DFT results

crystal	space group	case	theory	calculated band gap [eV]
MoV2CrN4	P3m1, #156	-	BEEF-vdW	0.00
Zn5S2Te3	I-4m2	(100) surface, 8.2 Å film	HSE12s	2.45
CoPTe	Pca2_1, #29	-	evGW0@PBEsol	0.93
Ag2Sr2Ge	C2/c, #15	(100) slab, d_slab = 9.8 Å	PBEsol	0.00